Simulation summary

crystal & case & theory & remark & Zn 2p core-level binding energy shift relative to the Zn average in the defect-free film [eV] \\
\hline
amorphous InGaZnO4 & Zn atom (neighbours O at 1.94, 2.02, 2.08 and 2.24 Å; H at 1.78 Å; nearest metal Zn at 2.93 Å; 1.78 Å from the defect) at interstitial H (charge -1; as H on metal; nearest metals Zn at 1.8 Å, Ga at 1.8 Å, In at 2.1 Å, In at 2.7 Å and Zn at 3.1 Å) & r²SCAN ΔSCF & not checked against measurements; a learned potential made the glass; usually not the lowest form at this charge; without the cell's charged background, about 0.2 eV higher per unit of positive charge & -0.56 \\